Simulation summary

[SevenNet-0+D3(BJ) (machine-learned potential)] Na4AlGaF10 [C2/m]: isotropic shear modulus μ (Hill approximation) = 25.21 GPa, E_Hill = 64.82 GPa, highest Gamma-point phonon wavenumber of the calculated cell = 593.1 1/cm, alloy formation enthalpy from the Immm parent compounds Na2AlF5 and Na2GaF5 = 0.316 meV/atom, Poisson's ratio (Voigt–Reuss–Hill average) = 0.286, polycrystalline P-wave velocity = 5.232 km s⁻¹
[PET-OMat-S (machine-learned potential)] SnGe3Se3Te [Cm]: isotropic shear modulus μ (Hill approximation) = 18.21 GPa, E_Hill = 46.08 GPa, Poisson's ratio (Voigt–Reuss–Hill average) = 0.265, polycrystalline P-wave velocity = 3.211 km s⁻¹, transverse sound velocity v_t of the polycrystalline aggregate = 1.815 km s⁻¹, θ_D^el = 202.0 K